At the GW (G₀W₀@PBEsol) level, MgPb2S3 (P-3m1) shows a calculated band gap of 0.8 eV. According to HSE06, a (100)-oriented surface of Sc5SiTe4 (I4/m) (18.2-Å-thick slab) has a calculated band gap of 0.0 eV. According to HSE12s, the barium lanthanum palladium antimonide BaLaPd2Sb2 (P-3m1) (remark: doubtful) has a density of states within about 0.4 eV of the Fermi level of 0.291 states/eV per atom. According to PBEsol, ordered Ba1.5Sr0.5Pt4GeSb3 (Fmm2) has a volume of 23 Å³ per atom. According to PET-OMAD-S (machine-learned potential), a neutral ruthenium-on-aluminum antisite defect in Y3RuAl3Sn2 intermetallic (P31m) (supercell size: 27 atoms, reference: pure elements) has a formation energy of 1.2 eV. At the PBEsol level, HfZrSn intermetallic (P-62m) shows a formation energy of -0.5 eV per atom. According to PBEsol, FeCo5Ni12 intermetallic (Cmmm) (remark: without LO-TO splitting) has a highest zone-center phonon frequency of 292 cm⁻¹. At the PET-OMat-S (machine-learned potential) level, La3Ag2Ga4 (C2/m) (remark: without LO-TO splitting) shows a highest zone-center phonon frequency of 181 cm⁻¹.